{"formula": "HZO", "sg": "Pc", "case": "H-Ga pair (H_i–Ga_Hf), alloy with ordered site occupancy", "xc": "hybrid DFT (HSE06)", "remark": "the host may rearrange around Ga_Hf(+1)", "binding energy (positive if they attract) (Fermi level at the host's own trapped hole's level) [eV]": 0.08}
{"formula": "ErMn4Al8(110)", "sg": "I4/mmm", "case": "terminated by 2 Al, with 2 Al and ErMn2 beneath", "xc": "DFT (r2SCAN)", "work function [eV]": 4.39}